Computed values

* a-SiO$_{2}$ with OH coverage of 4.1 nm⁻², O atom (in C3H7AlO; bonded to C and Al; accepting an H bond from O) of the adsorbed product of the step O-H* + O-AlMe(OiPr)* → (O)2Al(OiPr)* + CH4 (earlier: AlMe2(OiPr) monomer binds at O-H and loses Me as CH4), areal coverage of 0.69 per square nanometer: r2SCAN on r2SCAN+rVV10 geometries (remark: one small patch, and a learned potential made the glass; the surface is metastable, as it has a lower form; the product may have lower forms) ground-state QTAIM charge of O -1.39 e, Bader charge on O in the core-hole state, including the charge of the hole -0.78 e, adsorbate Bader electron gain in the core-hole state (overstates charge transfer) 0.14
* monoclinic HfO$_{2}$, C substitutional on O paired with a Zr substitutional on Hf, charge state -2, at the O site coordinated by 4 Hf at 2.14–2.25 Å: r2SCAN Bader charge of one O atom 3.2 Å from the defect center (lower value of the 2 types at that distance) -1.35 e, q$_{Bader}$(O) for one atom 3.2 Å from the defect center (higher of 2 distinct values at this distance) -1.29 e, Bader charge on a single O atom at 3.4 Å from the defect centre -1.35 e, Bader charge on a single O atom at 3.5 Å from the defect centre -1.30 e, Bader charge on a single Hf atom at 3.8 Å from the defect centre 2.63 e, Bader charge on a single O atom at 3.9 Å from the defect centre -1.29 e
* a-Al$_{2}$O$_{3}$ with OH coverage of 7.2 nm⁻², surface O atom (bonded to H and Al, and to Hf of the adsorbate; donating an H bond to Cl; 0.6 Å below the adsorbate-free surface's top heavy atom) beside intact adsorbed HfCp2Cl2, areal coverage of 0.90 per square nanometer: r2SCAN on r2SCAN+rVV10 geometries (remark: one small patch, and a learned potential made the glass; the surface is metastable, as it has a lower form) ground-state QTAIM charge of O -1.50 e, Bader charge on O in the core-hole state, including the charge of the hole -0.94 e